Computed values

formula & symmetry & case & functional & remark & result & experimental value \\
\hline
LiCuClBr & P3m1, trigonal & (11-20) facet, slab thickness = 3.9 Å & PBE & - & valence band maximum below the vacuum level 5.08 eV & - \\
GaS & P-6m2, hexagonal & free-standing 2D crystal, 3 layers thick & PBE+D3(BJ) & - & average nearest-neighbor distance 2.356 Å; z_max − z_min of the atomic positions 20.06 Å; mean interlayer distance 7.697 Å & - \\
Cd2ZnSSe2 & Cm & (010) surface, 8.4 Å film & HSE06@PBE & - & calculated lowest direct band-gap energy E_dir 2.428 eV & - \\
Hf2Ta3C5 & C2/m, monoclinic & neutral vacant hafnium site (Va_Hf), 30-atom cell, chemical potentials of the pure elements & PET-OMat-S (machine-learned potential) & - & formation enthalpy 5.66 eV & - \\
fluorite CaF2 & - & neutral interstitial hydrogen atom (H_i), supercell size: 24 atoms, chemical potential limit: Ca-rich & r²SCAN+D3(BJ)-ATM & - & formation enthalpy 2.48 eV & - \\
Au4Pd2InBi & P4/mmm, tetragonal & - & LDA & - & D(E) averaged from about 0.4 eV below to about 0.4 eV above E_F 0.408 states/eV per atom & - \\
SnPb5Cd2Se2Te6 & Fmmm, orthorhombic & - & MACE-MPA-0 (machine-learned potential) & doubtful: the cell and its end members may not have kept one structure & excess enthalpy over a mechanical mixture of Pmmm Pb3CdSeTe3 and Pmmm Sn3CdSeTe3 2.660 meV/atom & - \\
Ca3La3Pb2 & R-3m, rhombohedral & - & r²SCAN+SOC & - & D(E) averaged from about 0.4 eV below to about 0.4 eV above E_F 0.765 states/eV per atom & - \\
ordered Ge0.5Si0.5O2 & C2221, orthorhombic & (110) facet, slab thickness = 10.1 Å & HSE06@PBE & - & electron affinity χ 4.07 eV & - \\
WSeTe & P63mc, hexagonal & - & PBE & doubtful: it includes the strain energy of another functional's geometry & formation enthalpy -0.29 eV per atom & - \\
tetragonal LaVO4 & I41/amd, tetragonal & - & r²SCAN & - & formation enthalpy -3.33 eV per atom & - \\
ordered W0.25Mo0.75Se2 & Pmm2, orthorhombic & neutral selenium-on-molybdenum antisite (Se_Mo) (site 2 of 3), 24-atom supercell & r²SCAN & doubtful: the moment doesn't fit the electron count, so bands are partly filled on this k-mesh & total spin magnetic moment of the cell 0.635 Bohr magnetons; largest single-site spin moment (m_max) 0.395 Bohr magnetons & - \\
TiGeSi & - & (010)-oriented film, thickness ≈ 9 Å, indices referred to the ordered cell, C substituted for the outermost Ge & PBEsol & - & average nearest-neighbor distance 2.035 Å; z_max − z_min of the atomic positions 6.311 Å; nearest-neighbour distance from a substitution site to the rest of the slab 1.821 Å & - \\
h-MgO & - & (11-20) facet, slab thickness = 7.0 Å & LAK & - & calculated band-gap energy 3.53 eV & bulk MgO (rocksalt, Fm-3m): band gap = 7.77 eV (300 K) \\
In2GaSe3 & Cm, monoclinic & free-standing 2D crystal, 1-layer slab & HSE06@PBE & - & calculated lowest direct band-gap energy E_dir 2.397 eV & - \\
ordered Ga0.75Al0.25As & Pmm2, orthorhombic & substitutional zinc impurity at the gallium site (Zn_Ga) (site 2 of 2), sublattice concentration 1/12 & PBE & - & calculated largest spacing between adjacent energy levels near the Fermi level 0.740 eV; calculated HOMO-LUMO energy gap ΔE_HL 0.000 eV & Ga0.75Al0.25As (alloy, F-43m): band gap = 1.81 eV (film, 300 K, direct, reflectivity) \\
Li2ZrN2 & P-3m1, trigonal & neutral vacant nitrogen site (Va_N), 45-atom supercell & PBE & doubtful & total spin magnetic moment of the cell 0.313 Bohr magnetons; largest single-site spin moment (m_max) 0.019 Bohr magnetons & - \\
alpha-LiGaO2 & - & - & PBE & - & calculated band-gap energy 3.59 eV & LiGaO2 (orthorhombic, Pna21): band gap = 5.6 eV \\
K2NaAlF6 & Fm-3m, cubic & neutral vacant aluminum site (Va_Al), 40-atom supercell & r²SCAN & - & average outward displacement of the defect's nearest neighbors 0.009 Å; maximum change in position of a host atom 0.424 Å & - \\
LiRh2Si2 & P4/mbm, tetragonal & neutral vacant rhodium site (Va_Rh), 30-atom supercell & PBEsol & - & D(E) averaged from about 0.4 eV below to about 0.4 eV above E_F 0.275 states/eV per atom & - \\
InAlBN3 & Cm, monoclinic & - & PBE+D3(BJ) & - & calculated largest spacing between adjacent energy levels near the Fermi level 0.812 eV; calculated HOMO-LUMO energy gap ΔE_HL 0.812 eV & - \\
Mo2C & P-3m1, trigonal & (11-20) facet, slab thickness = 6.1 Å & PET-MAD-S 1.6 (machine-learned potential) & - & specific surface energy 3.02 J m-2 & - \\
C3Si5 & R3m, rhombohedral & - & MACE-MPA-0 (machine-learned potential) & - & formation enthalpy 0.20 eV per atom & - \\
ordered In0.2Ga0.8As & R3m, rhombohedral & substitutional magnesium impurity at the gallium site (Mg_Ga) (site 1 of 4), sublattice concentration 1/16 & LDA & doubtful: it includes the strain energy of another functional's geometry & ΔE_sub 0.25 eV & - \\
ordered Mg0.25Hg0.75Te & P-43m, cubic & - & HSE03 & doubtful: it includes the strain energy of another functional's geometry & excess enthalpy over a mechanical mixture of F-43m MgTe and F-43m HgTe 10.57 meV/atom & - \\
face-centered cubic Pd & - & - & AM05 & doubtful & D(E) averaged from about 0.4 eV below to about 0.4 eV above E_F 1.679 states/eV per atom & - \\
HfSe2 & - & free-standing 2D crystal, in-plane strain ε_xx = ε_yy = -0.8% & PBE & - & valence band maximum below the vacuum level 5.34 eV & - \\
WSSe & Cm & sheet, 1 layer & optB88-vdW & - & valence band maximum below the vacuum level 5.51 eV & - \\
Li4AlTaO6 & Amm2 & - & SevenNet-0 (machine-learned potential) & - & formation enthalpy -2.52 eV per atom & - \\
ZnSiO3 & C2/m, monoclinic & (100) facet, slab thickness = 19.9 Å & revPBE & - & electron affinity χ 4.55 eV & - \\
In2AlGaN4 & Pm, monoclinic & - & MACE-MPA-0+D3(BJ) (machine-learned potential) & - & mean atomic volume 13.1 Å^3/atom & - \\
Cu2O & Pn-3m, cubic & (111) facet, slab thickness = 9.8 Å & PBEsol & - & calculated band-gap energy 0.56 eV & bulk Cu2O (cuprite, Pn-3m): band gap = 2.17 eV \\